Simulation summary

Compound	Case	Method	Remark	Transport cross-section σ_tr at E = 100 eV [Å²]	Transport cross-section σ_tr at E = 300 eV [Å²]	Transport cross-section σ_tr at E = 1000 eV [Å²]	Transport cross-section σ_tr at E = 3000 eV [Å²]
neutral S atom interacting with a second neutral S atom in vacuum	energies in the center-of-mass system, classical scattering by the repulsive branch of the lowest state identified	scalar-relativistic r2SCAN	not checked against measurements	3.18	1.76	0.773	0.327